Calculated properties

compound & method & result \\
\hline
⅔ H + ⅓ Cl on the C face of 3C-SiC(111) at −0.5% strain & VASP (PBE) & energy of grafting 0.308 eV per site \\
(111) diamond surface with 2/3 ML F and 1/3 ML H coverage at a strain of −2% & PBEsol & energy of grafting 0.708 eV per site \\
⅔ H + ⅓ Br on Si(111) at +0.7% strain & PBEsol & energy of grafting -0.254 eV per site \\
2:1 mixed CH3/SiH3 monolayer on −1% strained Ge(111) & PBEsol & energy of grafting 0.273 eV per site \\
chlorine on the (111) silicon face of zinc-blende SiC & PBEsol & energy of grafting -0.357 eV per site \\
C-face 3C-SiC(111) with 1/3 ML each of CN, F and P under +2% strain & PBEsol & energy of grafting 0.452 eV per site \\
CN-functionalized Ge(111) surface strained by +1.2% & PBEsol & energy of grafting 0.280 eV per site \\
⅔ CH3 + ⅓ CCH on Ge(111) at −1% strain & PBEsol & energy of grafting 0.287 eV per site \\
Si(111) functionalized with 1/3 ML each of CH3, Cl and SiH3 under −1% strain & PBEsol & energy of grafting -0.123 eV per site \\
⅔ F + ⅓ CN on Si(111) at +2% strain & PBEsol & energy of grafting -0.537 eV per site \\
Cl, F and N on −2%-strained Ge(111) at one-third monolayer each & PBEsol & energy of grafting 0.630 eV per site \\
H/SiH3-functionalized Si(111) (H:SiH3 = 2:1, ε = −1%) & VASP (PBE) & energy of grafting -0.00787 eV per site; surface electron affinity 4.06 eV \\